Computed values

DFT-PBE gives the (010) surface of MgCd2ZnTe4 in Cm (9.2 Å film) a surface energy of 0.22 J/m2. vdW-DF-cx predicts that a two-dimensional crystal of P-AuBr (2 layers thick) (remark: doubtful) has a hole mass (harmonic mean over directions) of 0.410 m_e. DFT-PBE gives a germanium atom occupying a gallium lattice site (Ge_{Ga}) (4-fold site) in β-Ga₂O₃ in No. 12 (x_Ge = 25%) a lattice constant a of 12.68 Å, a lattice constant b of 3.096 Å, a lattice constant c of 6.046 Å, a mean distance from the doped site to its 4 nearest neighbours of 1.918 Å and a change in volume per atom of 4.249 %. DFT-PBE predicts that the (010) facet of Al₂CuNi in No. 8 (film 8.7 angstroms in thickness) has a surface energy of 1.68 J/m2. DFT-PBEsol gives Bi substituting for Sn in Si2GeSn in R3m (1 in 7) a lattice constant a of 4.074 Å, a lattice constant c of 20.14 Å, a mean distance from the doped site to its 4 nearest neighbours of 2.684 Å and a change in volume per atom of 0.727 %. DFT-PBE gives a neutral P vacancy (site 2 of 5) in GaAl4P5 in Cm (30-atom cell) a mean outward shift of the defect site's first shell of neighbours of -0.188 Å and a largest shift of a host atom of 0.502 Å. DFT-PBEsol predicts that a tin atom occupying an indium lattice site (Sn_{In}) (11-fold site) in In₃Pd₂ in No. 164 (1/18 substitution) (remark: doubtful: it includes the strain energy of another functional's geometry) has a substitution energy of 0.21 eV. PBE+D3(BJ) gives a two-dimensional crystal of Hf₂N₂ClBr in No. 160 (2 layers thick) (remark: doubtful) an ionization potential of 6.01 eV. rSCAN predicts that GaAl4As3Sb2 in R3m has an electron effective mass of 0.09 m_e. DFT (r2SCAN) predicts that a neutral silicon-site vacancy (V_{Si}) in SiO₂ in No. 182 (simulation box of 36 atoms) has a net spin moment of the cell of 4 μB and a largest spin moment on one atom of 0.847 μB. HSE06@PBE predicts that Zn₃CdSe₃Te in No. 25 has a calculated widest gap near the Fermi level of 1.515 eV and a calculated gap between filled and empty levels of 1.515 eV. PBE+D3(BJ) predicts that a neutral selenium-on-tungsten antisite defect (Se_{W}) in WNbS₂Se₂ in No. 187 (simulation box of 24 atoms) has a density of states within about 0.4 eV of the Fermi level of 0.515 states/eV per atom. DFT-PBE predicts that the (010) facet of SnAg₂BaSe₄ in No. 23 (film 11.6 angstroms in thickness) has an ionization potential of 5.31 eV. DFT (r2SCAN) predicts that Ti₃CN₂ in No. 12 has a shortest distance between two atoms of 2.103 Å. DFT-PBE gives the (001) facet of diamond-cubic Ge in No. 227 (film thickness: 8.5 Å, termination: H) an ionization potential of 4.81 eV. DFT-PBEsol gives Al₄Ga₃InP₆As₂ in No. 6 an electron effective mass of 0.30 m_e.